Simulation summary

Crystal, Space group, Case, Theory, Result, experimental value
GeTe2, P21/c, on the lattice of SiTe2, rev-vdW-DF2, D(E) averaged from about 0.4 eV below to about 0.4 eV above E_F 0.308 states/eV per atom, -
pyrochlore V2Lu2O7, -, at 6 GPa, vdW-DF2, magnetic moment per atom 0.2 μ_B/atom, "V2Lu2O7 (pyrochlore, Fd-3m) at ambient pressure: saturation moment per atom = 0.169 μB (4.2 K)"
orthorhombic elemental nitrogen, Immm, at 6 GPa, HSE06+D3, m_e* 1.26 m0, -
TiV2Cu, P4mm, on the lattice of TiNb2Cu, LDA, calculated band gap E_g 0.0 eV, -
Np, P4/nmm, +1.2% biaxial strain in the (001) plane, WC, D(E) averaged from about 0.2 eV below to about 0.2 eV above E_F 2.311 states/eV per atom; mean Fermi velocity ⟨v_F⟩ 1.979 10⁵ m/s, -
monoclinic intermetallic Co2PtCu8, C2/m, -, PET-OMat-S (machine-learned potential), formation energy from the elements 0.0 eV/atom, -
TiZrN2, C2/m, on the lattice of HfZrN2, r2SCAN, D(E) averaged from about 0.4 eV below to about 0.4 eV above E_F 0.431 states/eV per atom, -
Mg4Mo3WN8, Imm2, -3% biaxial strain in the (001) plane, GW (G0W0 from r2SCAN), calculated band gap E_g 1.2 eV, -
monoclinic Hg6S3SeTe2, Cm, -, PBEsol, volume per atom 29 A^3/atom, -
monoclinic lead hydride PbH4, C2/c, -, HSE06+D3(BJ), calculated smallest valence-to-conduction band gap at the same k-point 4.864 eV, -
LuVNO, P4/mmm, -, WC, magnetic moment per atom 0.0 μ_B/atom, -
tetragonal intermetallic TiRhAgAl, I-4m2, -, r2SCAN-L, volume per atom 15 A^3/atom, -
Fe4Ni8In3Ga, Pm-3m, -, PBEsol, formation energy from the elements -0.1 eV/atom, -
double perovskite strontium copper tungstate, -, "+1.5% biaxial strain in the (100) plane, other dimensions held", CHGNet 0.3.0 (machine-learned potential), ΔE vs. the undeformed cell 4.105 meV per atom; mean biaxial stress (tension positive) 3.235 GPa, -
tetragonal intermetallic AgCo, P4/mmm, -, WC, D(E) averaged from about 0.2 eV below to about 0.2 eV above E_F 1.195 states/eV per atom; mean Fermi velocity ⟨v_F⟩ 2.819 10⁵ m/s; near-E_F spin polarization -75.89 %; highest spin magnetic moment among all atomic sites 1.730 Bohr magnetons, -
trigonal intermetallic PdAuSn2, P-3m1, at 2 GPa, LDA, D(E) averaged from about 0.2 eV below to about 0.2 eV above E_F 0.330 states/eV per atom; mean Fermi velocity ⟨v_F⟩ 9.827 10⁵ m/s, -